DFT results

Cs12CrIr3F28 (Immm, #71) was studied in r²SCAN (remark: the magnetic order is undecided), where its magnetic moment equals 0.0 Bohr magnetons per atom.

Na8Tl7Ni8FeF48 (P312, #149) was studied in HSE06 (remark: the magnetic order is undecided), where its magnetic moment equals 0.0 Bohr magnetons per atom.